First-principles data

When the reaction Si-O + HF → Si-F + H-O of one molecule with one Si-O bond in OSG (SiCOH) with one methyl group per three Si atoms (modeled as Si30C10O55H30) (representative scissile bond of 1.62 Å, attacked Si center 4-fold coordinated by O, departing O 2-fold by Si with a bond angle of 132°) is calculated with PBE0-D3(BJ) on r²SCAN+rVV10 geometries (remark: not checked against measurements; the glass is a bond-switching model), the relative energy ΔE of the reactant complex (free gas + empty glass = 0) is -0.39 eV.
We ran rev-vdW-DF2 on r²SCAN+rVV10 geometries on the reaction Ti-O + H2 → Ti-H + H-O of one molecule with one Ti-O bond in TiO2 in non-crystalline form (for cleavage of one 1.83 Å bond selected for a low transition-state energy, where the attacked Ti has 6 O neighbors and the departing O has 2 Ti neighbors, with an Ti–O–Ti angle of 146°) (remark: not checked against measurements; a learned potential made the glass; the search is unsure in glasses with a metal) and found that its relative energy ΔE of the reactant complex (free gas + empty glass = 0) is 0.38 eV.
When the reaction Si-C + HBr → Si-Br + H-C of one molecule with one Si-C bond in hydrogenated amorphous silicon carbonitride (SiCN:H) with 39% H (modelled as Si36N22C28H54) (at one 1.92 Å bond picked for a low transition state, with the attacked Si bonded to 2 N and 2 C, and the leaving C to 1 H and 3 Si at angles of 93°, 102° and 146° to the bond) is calculated with rev-vdW-DF2 on r²SCAN+rVV10 geometries (remark: not checked against measurements; the glass is a bond-switching model), the relative energy ΔE of the reactant complex (free gas + empty glass = 0) is -0.54 eV.
When the reaction P-O + HF → P-F + H-O of one molecule with one P-O bond in Si32P4O74 model of phosphosilicate glass with one phosphorus atom per eight silicon atoms (for one 1.59 Å P–O bond selected for low product energy, attacked P coordinated by 4 O, leaving O by 2 P, P–O–P angle 132°) is calculated with PBE0-D3(BJ) on r²SCAN+rVV10 geometries (remark: not checked against measurements; the glass is a bond-switching model), the relative energy ΔE of the reactant complex (free gas + empty glass = 0) is -0.63 eV.
We ran PBE0-D3(BJ) on r²SCAN+rVV10 geometries on the reaction Si-F + H2O → Si-OH + HF of one molecule with one Si-F bond in FSG dielectric (SiOF) with [F] = 7 at.% (Si36F8O68) (for one reaction site picked to give a low-energy product, where F bonded to 1 Si is displaced from Si bonded to 1 F and 3 O, breaking a 1.58 Å bond) (remark: not checked against measurements; the glass is a bond-switching model) and found that its relative energy ΔE of the reactant complex (free gas + empty glass = 0) is -0.50 eV.
We ran rev-vdW-DF2 on r²SCAN+rVV10 geometries on the reaction Si-H + CH3OH → Si-OCH3 + H2 of one molecule with one Si-H bond in hydrogenated amorphous silicon nitride (SiN:H) with 20% H (modelled as Si44N62H26) (at one 1.49 Å bond picked for a low product, with the attacked Si bonded to 1 H and 3 N, and the leaving H to 1 Si) (remark: not checked against measurements; the glass is a bond-switching model) and found that its relative energy ΔE of the reactant complex (free gas + empty glass = 0) is -0.70 eV.
We ran PBE0-D3(BJ) on r²SCAN+rVV10 geometries on the reaction Zn-O + H2O → Zn-OH + H-O of one molecule with one Zn-O bond in InGaZnO4 in non-crystalline form (at one 1.97 Å bond of the attacked ZnO4 unit, selected for low transition-state energy, the leaving O bound to 2 Zn and 2 In at 84°, 113° and 166° from the bond) (remark: not checked against measurements; a learned potential made the glass; other bonds change too; the search is unsure in glasses with a metal) and found that its relative energy ΔE of the reactant complex (free gas + empty glass = 0) is -0.29 eV.
We ran r²SCAN on r²SCAN+rVV10 geometries on the reaction Si-N + HF → Si-F + H-N of one molecule with one Si-N bond in Si-rich hydrogenated amorphous silicon nitride (a-SiN:H, 13 at.% H, Si52N56H16 supercell) (at one 1.78 Å bond selected for its low-energy transition state, attacked Si coordinated to 3 N and 1 Si, leaving N to 3 Si at 103° and 113° to that bond) (remark: not checked against measurements; the glass is a bond-switching model) and found that its relative energy ΔE of the reactant complex (free gas + empty glass = 0) is -0.39 eV.
When the reaction B-O + H2O → B-OH + H-O of one molecule with one B-O bond in BPSG oxide with atomic ratios B/Si = 3/14 and P/Si = 2/14 (simulation cell Si28B6P4O75) (one typical site, d(B–O) = 1.35 Å, ∠B–O–Si = 142°, attacked B coordination 3 O, leaving O coordination 1 B + 1 Si) is calculated with PBE0-D3(BJ) on r²SCAN+rVV10 geometries (remark: not checked against measurements; the glass is a bond-switching model), the relative energy ΔE of the reactant complex (free gas + empty glass = 0) is -0.44 eV.
When the reaction Si-N + H2O → Si-OH + H-N of one molecule with one Si-N bond in Hf2Si2O5N2 in non-crystalline form (one site chosen for a low TS energy: bond length 1.69 Å, Si under attack bound to 3 O and 1 N, departing N bound to 1 Si and 3 Hf at 95°, 97° and 138° from the bond) is calculated with PBE0-D3(BJ) on r²SCAN+rVV10 geometries (remark: not checked against measurements; a learned potential made the glass; other bonds change too; the search is unsure in glasses with a metal), the relative energy ΔE of the reactant complex (free gas + empty glass = 0) is -0.64 eV.
We ran r²SCAN+rVV10 on the reaction Si-CH3 + H2S → Si-SH + CH4 of one molecule with one Si-CH3 bond in Si27C18O45H54 model of organosilicate glass (SiCOH) with a methyl-to-silicon ratio of 2:3 (for one representative 1.85 Å Si–C bond, attacked Si coordinated by 3 O and 1 C, leaving C by 3 H and 1 Si, at 108°, 112° and 113° to the breaking bond) (remark: not checked against measurements; the glass is a bond-switching model) and found that its relative energy ΔE of the reactant complex (free gas + empty glass = 0) is -0.31 eV.
When the reaction Si-O + NH3 → Si-NH2 + H-O of one molecule with one Si-O bond in Si2N2O in non-crystalline form (attack on Si bonded to 3 O and 1 N, cleaving one 1.63 Å bond to O that bridges 2 Si at 122°, site chosen for low TS energy) is calculated with r²SCAN on r²SCAN+rVV10 geometries (remark: not checked against measurements; a learned potential made the glass), the relative energy ΔE of the reactant complex (free gas + empty glass = 0) is -0.71 eV.
When the reaction Si-H + H2O → Si-OH + H2 of one molecule with one Si-H bond in a-SiCN:H (21 at.% H, Si46N32C26H28) (one typical bond, r(Si–H) = 1.48 Å, CN(attacked Si) = 1 H + 1 N + 2 C, CN(leaving H) = 1 Si) is calculated with PBE0-D3(BJ) on r²SCAN+rVV10 geometries (remark: not checked against measurements; the glass is a bond-switching model; this glass's gap and easiest reactions may be those of defects), the relative energy ΔE of the reactant complex (free gas + empty glass = 0) is -0.49 eV.
When the reaction Si-O + H2O → Si-OH + H-O of one molecule with one Si-O bond in amorphous carbon-doped silicon oxide (SiCOH) with a methyl/Si molar ratio of unity (represented by Si22C22O33H66) (for cleavage of one 1.65 Å bond chosen for its low transition- and final-state energies, with attack on Si bound to 3 O and 1 C, the leaving O bridging 2 Si at 128°) is calculated with PBE0-D3(BJ) on r²SCAN+rVV10 geometries (remark: not checked against measurements; the glass is a bond-switching model), the relative energy ΔE of the reactant complex (free gas + empty glass = 0) is -0.36 eV.
When the reaction Si-C + H2O → Si-OH + H-C of one molecule with one Si-C bond in non-crystalline SiC hydrogenated to 42 at.% H (cell formula Si40C44H60) (at a representative 1.88 Å Si–C bond, with the attacked Si coordinated by 4 C, and the leaving C by 2 H and 2 Si at 107°, 108° and 111° to that bond) is calculated with r²SCAN+rVV10 (remark: not checked against measurements; the glass is a bond-switching model), the relative energy ΔE of the reactant complex (free gas + empty glass = 0) is -0.44 eV.
When the reaction Si-O + H2O → Si-OH + H-O of one molecule with one Si-O bond in Al2SiO5 in non-crystalline form (for one 1.57 Å Si–O bond chosen for a low-energy transition state, attacked Si bonded to 4 O, leaving O bonded to 1 Si and 1 Al with a bond angle of 147°) is calculated with PBE0-D3(BJ) on r²SCAN+rVV10 geometries (remark: not checked against measurements; a learned potential made the glass; other bonds change too; the search is unsure in glasses with a metal), the relative energy ΔE of the reactant complex (free gas + empty glass = 0) is -0.90 eV.